Calculations on tetragonal TiMo2CN2 (space group I4mm, #107) with HSE06 hybrid DFT yield a DOS within ~0.2 eV of EF of 0.245 states/eV per atom.

With GGA-PBEsol, we obtain for tetragonal Ni3ZnAl2 (space group P4/mmm, #123) an incompressibility of 172 GPa.

Calculations on monoclinic BaGeS2 (space group Pm, #6) with AM05 yield a mean atomic volume of 26 Å3/atom.

Calculations on orthorhombic Ta2Au (space group Fmmm, #69) with PET-OMat-S (machine-learned potential) yield a mean atomic volume of 18 Å3/atom.

Calculations on tetragonal PbO with B3LYP yield a computed band gap of 2.4 eV. Experimentally, it has a band gap of 1.9 eV (tetragonal, indirect).

Calculations on tetragonal NaCa3Zn2 (space group P4mm, #99) (in the unit cell of SrCa3Zn2) with GGA-PBEsol (remark: without LO-TO splitting) yield a highest-frequency Γ mode without LO–TO splitting of 160 cm^-1.

With r2SCAN meta-GGA, we obtain for orthorhombic BaTi2N3 (space group Immm, #71) (in the unit cell of CaTi2N3) a ⟨dNN⟩ of 2.058 Å and an avg. NN distance at the Ba site (8 neighbors) of 2.705 Å.

Calculations on tetragonal LiYTe2 (space group P4/mmm, #123) with vdW-DF-cx yield an elastic stiffness c13 of 20.15 GPa, an elastic stiffness c33 of 142.6 GPa, an elastic stiffness c44 of 17.38 GPa, a ν_VRH of 0.276, a longitudinal sound velocity vl (polycrystalline) of 4.091 km/s and a vt (polycrystal) of 2.275 km/s.

With r2SCAN meta-GGA, we obtain for cubic AlIn3Te4 (space group Pm-3m, #221) a formation energy of -0.3 eV/atom.

Calculations on trigonal SnSi5 (space group P3m1, #156) with PBEsol on HSE06 bands + SOC (remark: doubtful) yield a 300 K ab-plane hole mobility μh of 2643 cm2/V·s, a hole mobility parallel to c at T = 300 K of 426.0 cm2/V·s, an average hole mobility in the strained plane at 300 K of 2643 cm2/V·s and an out-of-plane hole mobility at 300 K (normal to the strain plane) of 426.0 cm2/V·s.

Calculations on tetragonal Zr2PdAs3 (space group P-4m2, #115) with GGA-PBEsol yield a lowest zone-center optical phonon frequency (negative if imaginary) of 64.65 cm^-1.

With r2SCAN meta-GGA, we obtain for monoclinic SrPd2In5 (space group C2/m, #12) (in the unit cell of SrCu2In5) a lowest zone-center optical phonon frequency (negative if imaginary) of 46.46 cm^-1.

Calculations on rhombohedral SrIrGe2 (space group R-3m, #166) with HSE12s (remark: without LO-TO splitting) yield a highest-frequency Γ mode without LO–TO splitting of 203 cm^-1.

Calculations on Ti2TaMo3 (space group Cmmm) (+1% uniaxial strain along [100]) with HSE06 hybrid DFT yield a DOS within ~0.2 eV of EF of 1.200 states/eV per atom.

With r²SCAN+SOC, we obtain for rhombohedral Na2ZnSnCl6 (space group R3, #146) a computed Eg (direct) of 3.481 eV.

Calculations on orthorhombic Rb3InI4 (space group Cmmm, #65) with PET-OMat-S (machine-learned potential) yield a lowest zone-center optical phonon frequency (negative if imaginary) of 19.02 cm^-1.